Simulation summary

When substitutional N on the O site complexed with substitutional Y on the Hf site (NO–YHf) in HfZrO4 (hafnium zirconate) in Pc (polar orthorhombic phase, Hf and Zr in alternate (001) planes, charge 0, on the O site with 2 Zr at 2.04 to 2.16 Å and 1 Hf at 2.13 Å, atom: N with 1 O at 1.54 Å, 2 Zr at 2.14 to 2.15 Å, 1 Y at 2.40 Å and 1 Hf at 2.84 Å, part of the defect) is calculated with HSE06 ΔSCF on r2SCAN geometries (remark: such values missed their lab check), the N 1s binding energy minus that of nitrogen substituting for oxygen in charge state -1 is 2.46 eV.
We ran PBEsol ΔSCF on r2SCAN geometries on a Ta atom (bonded to 5 N at 1.97 to 2.53 Å; 2.0 Å from the defect's centre; in the electrode's outer plane) at an O vacancy (2.0 Å into the monoclinic HfO2(001) from the electrode's outer plane) in a stack of TaN(001)/m-HfO2(001)/TaN(001) stack (remark: atoms' shifts narrowly missed their lab check; one small model of the interface; the stack has a lower, rebuilt form; atoms move off their sites) and found that its Ta 4f BE shift vs. TaF5(g) (solid from EF, gas from E_vac) is -11.20 eV, its shift in the tantalum 4f binding energy from its average in the interior of the electrode in the structure without the defect is 0.30 eV, its Ta 4f initial-state shift with respect to the average binding energy in the electrode interior of the defect-free stack is 0.29 eV and its screening term of ΔBE(Ta 4f) vs. avg. BE inside the electrode without the defect is 0.01 eV.
When an extra F atom in amorphous Ta50N32O18 (in one cell, at the highest saddle of the easiest endless path, with nearby atoms Ta 2.00, Ta 2.12, Ta 2.19 Å away) is calculated with DFT-r2SCAN (remark: a learned potential made the glass; no mode is imaginary here, as the unstable one also moves the host), the frequency of the lowest of three localized F vibrations with the host held fixed is 154 cm⁻¹, the rigid-host ν_vib(F) for the middle of the three modes is 382 cm⁻¹ and the frequency of the highest of three localized F vibrations with the host held fixed is 584 cm⁻¹.
When NH2 adsorbate on a clean TiC(100) substrate (adsorbed as the whole molecule, 0.82 per square nanometre) is calculated with vdW-DF2, the d_min(N_ads-Ti_surf) is 2.21 Å.
We ran DFT-r2SCAN on ZrO2 in the monoclinic P21/c phase, Al substituting on 6.25% of cation sites and Cl on 3.12% of anion sites (zero stress, one Zr30Al2O62Cl2 special quasirandom structure (SQS)) (remark: not checked against measurements) and found that its ΔE relative to the polar Pca2_1 phase is -43.0 meV per formula unit.
When the reaction MoCl4* → MoCl3* + Cl* on Mo(110) precovered with 10.7 CO per nm² (1.12 nm² cell) is calculated with harmonic transition-state theory on optB88-vdW//rev-vdW-DF2 (remark: the same calculation in rev-vdW-DF2 missed its lab check on clean surfaces' barriers; the saddle has no imaginary mode on a rigid slab; may be too fast, as any rise to the separated fragments isn't counted), the log₁₀ of the reaction probability per gas-surface collision at 300 °C, without blocking by the layer is -3.8.
We ran harmonic transition-state theory on RPBE//rev-vdW-DF2 on the CHCHCCHC* fragmentation step giving CHCCHC* + CH* on an Rh(100) slab and found that its decadic logarithm of the forward rate coefficient in s⁻¹ at 200 °C is 3.3, its decadic logarithm of the forward rate coefficient in s⁻¹ at 300 °C is 5.1, its decadic logarithm of the forward rate coefficient in s⁻¹ at 400 °C is 6.3 and its log10 of the reverse rate coefficient in s⁻¹ per surface site at 300 °C, for unit coverages of the reacting species is -1.1.
When an O atom (bonded to 1 Ga and 2 Zn; 3.35 Å from the defect) at interstitial H (charge -1; as H on metal; nearest metals Zn at 1.6 Å, Ga at 1.8 Å, Zn at 2.9 Å, Ga at 3.0 Å and Ga at 3.3 Å) in amorphous In-Ga-Zn oxide (In:Ga:Zn = 1:1:2) is calculated with DFT-r2SCAN (remark: such values missed their lab check; a learned potential made the glass; usually not the lowest form at this charge; includes a lasting rearrangement of the glass), the C_Q(¹⁷O) is -3.66 MHz and the electric field gradient asymmetry parameter is 0.83.
We ran DFT-r2SCAN on an In atom (bonded to 5 O at 2.06 to 2.23 Å) in amorphous indium zinc oxide with an atomic In:Zn ratio of 2:1 (quenched, defect-free, sample ID 7) (remark: such values missed their lab check, which had only other elements; a learned potential made the glass) and found that its quadrupole coupling constant C_Q of ¹¹⁵In is -251 MHz and its electric field gradient asymmetry parameter is 0.31.
When gaseous NiH(dmamp) (name: (1-dimethylamino-2-methyl-2-propoxo)hydridonickel) is calculated with binary-encounter-Bethe (BEB) theory on G0W0 levels//ωB97X-D3(BJ) (remark: not checked against measurements), the electron-impact TICS at 70 eV is 23.9 Å², the electron-impact TICS at 100 eV is 24.0 Å², the electron-impact TICS at 200 eV is 20.2 Å², the electron-impact TICS at 500 eV is 12.6 Å² and the electron-impact TICS at 1000 eV is 7.83 Å².
When Ca on Hf's site next to S on O's site in monoclinic HfO2 in P21/c (charge +2, at a 3-fold site of O, C1 symmetry) is calculated with PBEsol at r2SCAN's lattice, the mean S–O distance (defect S to 2 O neighbours) is 1.669 Å.
When Hg on Si's site in alpha-quartz SiO2 in P3221 (charge +1, spin 3/2, about C1 symmetry, nucleus: O with 1 Si at 1.67 Å, with the most spin, mean of 2 alike) is calculated with r2SCAN on HSE06 geometries (remark: a lower, rearranged state exists; the ground state is unsure; in a test radical the isotropic part was over 25% off the all-electron value), the isotropic hyperfine interaction with the oxygen-17 nucleus is -32.2 MHz and the ¹⁷O anisotropic hfi parameter (A∥ − a)/2 is -41.5 MHz.
We ran DFT-r2SCAN on substitutional Mg on the Si site (MgSi) in 3C-carborundum (total magnetic moment 1 μB for q = -1 and 0 μB for q = -2) (remark: from an extrapolated curve; such values missed their lab check) and found that its energy released on relaxing charge state -1 from the equilibrium geometry of charge state -2 to its own is 0.32 eV and its Huang–Rhys factor for lattice relaxation after the charge-state change -2 → -1, evaluated in charge state -1 is 4.7.
When interstitial Pd in Ge4SeS3 in P-1 (an ordered alloy) is calculated with DD-RSH-CAM (remark: a lower state may be missing; a further charge may be stable; this method missed its lab check), the minimum stable charge q_min is 0.00 e.
When an O atom (bonded to 2 In, 1 Ga and 1 Zn at 1.85 to 2.24 Å) in amorphous multicomponent oxide with In, Ga and Zn cations in a mole ratio of 2:3:1 (quenched, defect-free, sample ID 3) is calculated with HSE06 on r2SCAN geometries (remark: such values missed their lab check; a learned potential made the glass), the C_Q(¹⁷O) is -2.71 MHz.
We ran HISS on a Si vacancy near the SiO2/Si0.75Ge0.25(001) interface (Si0.75Ge0.25 strained to Si) (5.0 Å inside Si0.75Ge0.25 measured from interface 1, 1 Ge + 3 Si first neighbours, Fermi energy at the top of the Si0.75Ge0.25 valence band, μ_Si referenced to Si) (remark: one site in one model; a nearby site is lower; a lower state of another sort isn't counted; not converged with the cell's size; not checked against measurements) and found that its formation energy, charge state 0 is 4.16 eV.
When In_Si defect in a free-standing WSi2N4 monolayer is calculated with r2SCAN+rVV10 (remark: depends on the cell's size; not checked against measurements), the formation energy when neutral (from solid In and diamond-structure Si) is 4.17 eV.
When substitutional Au complexed with an interstitial Mn atom (Au_Si–Mn_i) in Si (elemental silicon) (total magnetic moment 3 μB for q = +1 and 4 μB for q = 0) is calculated with HSE06 + one-dimensional multiphonon theory (remark: may be a broken-symmetry spin state; from an extrapolated curve; other routes probably dominate; such values missed their lab check badly, and real capture can be far faster), the direct NMP hole capture cross section, 300 K, charge state 0 is 8.5e-19 cm², the direct NMP hole capture cross section, 150 K, charge state 0 is 1.6e-20 cm², the direct NMP hole capture cross section, 450 K, charge state 0 is 9.3e-18 cm², the direct multiphonon hole capture coefficient at 300 K for the defect in charge state 0 is 1.3e-11 cm³/s and the local Arrhenius activation energy of the cross-section for capturing a hole at charge 0, near 300 K is 0.16 eV.
We ran DFT-r2SCAN on a Ga atom (bonded to 6 O; to 4 O without the defect; 3.82 Å from the defect) at an O vacancy (charge 0; the missing O was bonded to 1 In and 2 Ga; nearest metals In at 1.3 Å, Ga at 1.6 Å, In at 3.5 Å, Ga at 3.5 Å and Ga at 3.5 Å) in amorphous indium gallium oxide with an atomic In:Ga ratio of 1:1 (remark: not checked against measurements; a learned potential made the glass; includes a lasting rearrangement of the glass; with the core hole its sign may differ) and found that its initial-state Ga 1s core-level binding energy shift relative to the Ga average in the defect-free film is -0.04 eV and its initial-state Ga 1s core-level shift (CLS) from the same atom's binding energy in the pristine structure is 0.07 eV.
We ran HSE06 ΔSCF on an O atom (bonded to 3 Al at 1.78 to 1.93 Å; 4.3 Å from the defect's centre; 5.1 Å into the amorphous Al2O3 from the other interface) at an O vacancy (charge +2; 4.2 Å into the amorphous Al2O3 from the interface) in a stack of amorphous HfO2 on amorphous Al2O3 (remark: atoms' shifts narrowly missed their lab check; one small model of the interface; includes a wider rearrangement of the stack) and found that its O 1s BE shift vs. the same atom without the defect is 1.84 eV.
We ran harmonic transition-state theory on RPBE//rev-vdW-DF2 on the reaction SiH3N(CH3)2* → N(CH3)2* + SiH3* on Ru/Si-terminated CsCl-type RuSi(110) precovered with 4.1 N(CH3)2 per nm² (in-plane cell area 0.97 nm²) (remark: the surface itself rearranges; the layer rearranges into a higher form than its reference, and a lower one may exist; a pose with a barely broken bond is lower; an adsorbed state may be short-lived; the saddle has no imaginary mode on a rigid slab; may be too fast, as any rise to the separated fragments isn't counted; further bonds break past the saddle; the reactant is unbound in this method, so this means little) and found that its decadic logarithm of the forward rate coefficient in s⁻¹ at 200 °C is -11.5, its decadic logarithm of the forward rate coefficient in s⁻¹ at 300 °C is -7.5 and its decadic logarithm of the forward rate coefficient in s⁻¹ at 400 °C is -4.6.
When C diffusing interstitially in Os (osmium) in P63/mmc (at the highest-energy transition state for diffusion along [001], C coordinated by 3 Os) is calculated with DFT-r2SCAN (remark: rough, from a coarse k-mesh), the trace of the relaxation volume tensor is 10.1 Å^3.
We ran HISS on oxygen vacancy in amorphous mixed In–Ga oxide, metal ratio In:Ga = 1:5 (mean across sites) (remark: a learned potential made the glass; not checked against measurements) and found that its (2+/0) level's depth below the conduction band minimum is 0.43 eV.
When gaseous Ge(hmds)2⁺ (doublet, cation of: bis(bis(trimethylsilyl)amido)germanium) is calculated with ωB97X-D3(BJ), the Hirshfeld atomic charge of Ge is 0.59 e, the Hirshfeld charge on each bis(trimethylsilyl)amido ligand is 0.20 e, the Hirshfeld Nα − Nβ for the Ge atom is 0.50 and the Hirshfeld spin population on each bis(trimethylsilyl)amido ligand is 0.24.
When a Ga atom (bonded to 5 O; 3.32 Å from the defect) at an O vacancy holding one H (charge -1; as H on metal; the missing O was bonded to 1 In and 2 Ga; nearest metals In at 1.7 Å, Ga at 1.9 Å, Ga at 1.9 Å, Ga at 3.2 Å and Ga at 3.6 Å) in amorphous multicomponent oxide with In, Ga and Zn cations in a mole ratio of 1:4:1 is calculated with HSE06 on r2SCAN geometries (remark: such values missed their lab check; a learned potential made the glass; metals trap two of the electrons, and in HSE06 such forms are almost never as stable as charge +1; the sign means little, as η is near 1), the gallium-71 quadrupolar coupling C_Q is -14.8 MHz.
When the reaction N-Al(NH2)(OiPr)* + NH3 → N-Al(NH2)2* + iPrOH (co-reactant's ligand exchange; following N-H* + AlMe2(OiPr) → N-AlMe(OiPr)* + CH4 and then N-AlMe(OiPr)* + NH3 → N-Al(NH2)(OiPr)* + CH4; the grafted Al is bonded to one N and two NH2 of the surface) on (0001) face of β-Si3N4 bearing 6.0 NH2 and 6.0 NH per 100 Å² (in-plane supercell area of 1.50 nm²) is calculated with HSE06-D3(BJ)//r2SCAN+rVV10 with a ωB97M-V cluster correction (remark: r2SCAN+rVV10 missed its lab check on barriers; other bonds change too), the forward barrier from the adsorbed state is 1.60 eV.
When NH3 adsorbed on Al/Co-terminated CoAl(110) precovered with 6.6 Al(CH3) per nm² (0.91 nm² cell) is calculated with r2SCAN+rVV10//rev-vdW-DF2 (remark: the same calculation in rev-vdW-DF2 missed its lab check on clean surfaces; the slab's lower magnetic state isn't used), the E_ads (negative if bound) is -0.46 eV and the shift in adsorption energy vs. the clean surface (positive if weaker) is 0.67 eV.
We ran DFT-HSE06 on substitutional As on the N site complexed with substitutional Ca on the Ga site (AsN–CaGa) in GaN (gallium mononitride) (most stable configuration of each charge state) (remark: not checked against measurements) and found that its lowest of the three principal elastic dipole components, charge +1, Fermi level pinned to the VBM (positive = lattice dilation) is 21.4 eV, its intermediate principal double-force moment of the defect (elastic dipole, positive = expansive), charge +1, Fermi level at the top of the valence band is 34.8 eV and its largest principal value of the elastic dipole tensor in charge state +1 with the Fermi level at the VBM (positive for lattice expansion) is 41.4 eV.
We ran harmonic transition-state theory on rev-vdW-DF2 on the reaction RuOF4* → RuF4* + O* on Ru(0001) precovered with 5.9 CH3 per nm² (1.02 nm² cell) (remark: this method missed its lab check on clean surfaces' barriers; any barrier to entering the layer is left out; may be too fast, as any rise to the separated fragments isn't counted) and found that its log₁₀ of the reaction probability per gas-surface collision at 300 °C, without blocking by the layer is 0.0.
When the Si_Hf defect near the orthorhombic Hf0.5Zr0.5O2(100)/amorphous SiO2 interface (0.1 Å from interface 1 in a-SiO2, coordinated by 6 O) is calculated with DFT-r2SCAN (remark: one site in one model; shallow levels aren't counted; includes a wider rearrangement of the stack), the stable charge state with the Fermi level at the VBM of orthorhombic Hf0.5Zr0.5O2 is 0.00 e and the stable charge state with the Fermi level at the CBM of orthorhombic Hf0.5Zr0.5O2 is -2 e.
When a neutral Ga atom on Ge's site in clean germanium (111) surface with a 2×2 array of adatoms (A = 1.66 nm² per surface cell) is calculated with rev-vdW-DF2//r2SCAN+rVV10 (remark: r2SCAN+rVV10 missed its lab check; may include the trapping of the dopant's carrier), the segregation energy from layer 6 to the adatom position, negative if favored is -0.15 eV, the segregation energy from layer 6 to an outermost-layer site under an adatom, negative if favored is 0.04 eV, the segregation energy from the sixth atomic layer to the top atomic layer (a threefold site), negative if favourable is 0.27 eV, the E_seg (layer 6 → layer 2), negative if favorable is 0.41 eV and the energy change on moving the atom from the sixth layer to the third layer is -0.14 eV.
We ran r2SCAN ΔSCF on an O atom (neighbours Zn at 1.95 Å (which has 4 O), Zn at 1.97 Å (4 O), In at 2.17 Å (5 O), In at 2.48 Å (6 O)) in amorphous In-Zn oxide (In:Zn = 1:2) (defect-free, quenched sample 6) (remark: not checked against measurements; a learned potential made the glass) and found that its O 1s XPS binding energy shift vs. the mean over O atoms in the defect-free film is -0.30 eV.